Simulation summary

We ran SevenNet-0 (machine-learned potential) on WPt3Ni [C2/c] and found that its lowest zone-center optical phonon frequency (negative if imaginary) is 17.76 cm⁻¹.

When K2Pb2AsSb [P3m1] is calculated with MACE-MPA-0 (machine-learned potential), the lowest zone-center optical phonon frequency (negative if imaginary) is 24.54 cm⁻¹.

When monoclinic BaIn₄Sb₂ [C2/m, #12] is calculated with PET-MAD-S 1.6 (machine-learned potential), the lowest zone-center optical phonon frequency (negative if imaginary) is 26.42 cm⁻¹.

When monoclinic Sc₅AsSe₅ [C2/m, #12] is calculated with PBEsol, the lowest zone-center optical phonon frequency (negative if imaginary) is 77.73 cm⁻¹.

When CdHg4Te5 [I-4m2] is calculated with PBEsol, the lowest zone-center optical phonon frequency (negative if imaginary) is 18.95 cm⁻¹.

We ran PBEsol on Rb5H3Cl2 [C2/m] and found that its lowest zone-center optical phonon frequency (negative if imaginary) is 32.40 cm⁻¹.

We ran PBEsol on Fe3AlSi2 [P4/mmm] and found that its lowest zone-center optical phonon frequency (negative if imaginary) is 147.2 cm⁻¹.

We ran SevenNet-l3i5+D3(BJ) (machine-learned potential) on tetragonal CsIF [I4/mmm, #139] and found that its lowest zone-center optical phonon frequency (negative if imaginary) is 31.43 cm⁻¹.

When monoclinic ordered In₀.₅Al₀.₅P₀.₂₅Sb₀.₇₅ [Cm, #8] is calculated with PET-MAD-S 1.6 (machine-learned potential), the lowest zone-center optical phonon frequency (negative if imaginary) is 41.96 cm⁻¹.

We ran SevenNet-0 (machine-learned potential) on NiV2O6 [Amm2] and found that its lowest zone-center optical phonon frequency (negative if imaginary) is 61.94 cm⁻¹.

When tetragonal Ta₅W₄Al [P4/mmm, #123] is calculated with EAM (force field), the lowest zone-center optical phonon frequency (negative if imaginary) is 45.29 cm⁻¹.

We ran PBEsol on KIrSe2 [R-3m] and found that its lowest zone-center optical phonon frequency (negative if imaginary) is 100.1 cm⁻¹.